SrFeCoSi₂ [I-4m2], biaxially strained by +2.25% in the (001) plane | GGA-PBEsol (remark: without LO-TO splitting) | ω_max(Γ): 396 1/cm
SrCa4CdS6 [C2/m] | HSE06 hybrid DFT (remark: without LO-TO splitting) | ω_max(Γ): 272 1/cm